ScPt2Ag (I4/mmm), neutral missing Pt atom, 32-atom cell, from the pure elements
functional: PBEsol
ΔEf: 2.24 eV

BaSr2O (Fd-3m), neutral native O interstitial, 32-atom cell, from the pure elements
functional: r2SCAN
remark: doubtful: the cells may be in different spin or electronic states, so their differences needn't come from the stated change
ΔEf: -6.40 eV